According to r2SCAN, V2Cu [Immm] (no spin) has a ΔHf of 0.15 eV per atom.
According to r2SCANh, CrZn7Y16S32 [P-43m, cubic] has a ΔHf of -1.98 eV per atom.
At the r2SCAN0 level, TaZr7Ba8O24 [Pm-3m, cubic] shows a ΔHf of -3.58 eV per atom.
According to r2SCAN, Th4C2O [C2/m, monoclinic] has a ΔHf of -1.08 eV per atom.